Computed values

Ba3ZnSb2O9 (P6_3/mmc) by DFT (r2SCAN) → stiffness coefficient c11 192 GPa, stiffness coefficient c12 85.1 GPa, stiffness coefficient c13 61.9 GPa, stiffness coefficient c33 235 GPa, stiffness coefficient c44 29.7 GPa
La4AgSe2S (P2/m) by r2SCAN+rVV10 → daylight transmittance of a 10 nm film 70 %, hyperbolic spectral bandwidth Δ(ħω) 0.00 eV, interband ε2 averaged over 800–2500 nm 26